NbPd2Pt9 [No. 123] by r2SCAN => reflectance (450 nm) 63 %, reflectance (550 nm) 69 %, reflectance (633 nm) 71 %, reflectance (650 nm) 71 %
YSc2Pd4Al [R-3m] by r2SCAN => plasma frequency 3.52 eV, rms Fermi velocity 3.88 ×10⁵ m/s, resistivity times mean free path 16.8 ×10⁻¹⁶ Ω m², lowest plasma frequency 3.49 eV, highest plasma frequency 3.54 eV, resistivity times mean free path along best axis 16.4 ×10⁻¹⁶ Ω m²